When an O atom (neighbours Ga at 1.83 Å (which has 5 O), Ga at 1.93 Å (6 O), Zn at 2.10 Å (4 O), Ga at 2.12 Å (5 O); 3.88 Å from the defect) at an O vacancy (charge +2; the missing O was bonded to 1 In, 1 Ga and 1 Zn; nearest metals Zn at 2.2 Å, In at 2.4 Å, Ga at 2.7 Å, Ga at 3.2 Å and Ga at 3.8 Å) in amorphous phase of In-Ga-Zn-O with 1:4:1 cation stoichiometry (1 eV broadening applied, energy calibrant: measured ZnO peak) is calculated with r2SCAN with half a core hole (remark: not checked against measurements; a learned potential made the glass), the O K-edge σ_abs at peak 1 of 3 is 1.15 Mb, the oxygen K-edge photoabsorption cross section at peak 2 of 3 is 0.81 Mb and the photoabsorption cross-section σ at the 3rd of 3 O K-edge peaks is 0.90 Mb.
We ran HSE06 on the point defect Cu_Hf in hafnon (hafnium orthosilicate) (charge +1, spin 2, about C1 symmetry, nucleus: Cu with 5 O at 1.93 to 2.06 Å, part of the defect and with the most spin) (remark: transition-metal guests' couplings missed their lab check; a lower, rearranged state exists; the orbital term is left out, and may be large) and found that its anisotropic part (A∥ − A_iso)/2 of the ⁶³Cu hyperfine interaction is 11.1 MHz.